| formula | symmetry | method | compression modulus [GPa] |
|---|---|---|---|
| Na2CdSnSTe3 | Cm | PBEsol | 21 |
| In2GeSTe2 | P3m1 | HSE06 | 33 |
| Lu2Ge2O7 | C2/m | SevenNet-l3i5 (machine-learned potential) | 133 |
| Zr2AuGa | Cmmm | HSE06 | 127 |
| KMgCuS2 | P2/c | PBEsol | 25 |
| HfAuCuIn | F-43m | PET-OMAD-S (machine-learned potential) | 133 |
| CoRu3Pd4Si4 | I-42m | PBEsol | 201 |
| Hf2NbSe2Te4 | P3m1 | HSE06+D3(BJ) | 43 |